{"compound": "(-111)-oriented monoclinic HfO₂ after surface hydroxylation (2.3 × 10¹⁴ terminal and 2.3 × 10¹⁴ bridging OH groups/cm²)", "system": "surface Hf atom (bonded to 6 O, and to S of the adsorbate; 1.8 Å below the adsorbate-free surface's top heavy atom) beside intact adsorbed PhSH, adsorbed at a surface density of 0.76 × 10¹⁴ per cm²", "method": "HSE06 ΔSCF on r2SCAN+rVV10 geometries", "remark": "its lab check passed, but had no case like this; less sure for a transition metal in a compound", "hafnium 4f7/2 core-electron binding energy shift (ΔCEBE) from the same level in the substrate [eV]": 0.05}